According to r2SCAN+rVV10 with HSE06 band edges, interstitial Sn in α-SnSe (Pnma) has an unpaired-electron count n_unp at a net charge of +2 of 0.00, an unpaired-electron count n_unp at a net charge of +1 of 1 and an unpaired-electron count n_unp at a net charge of 0 of 0.00.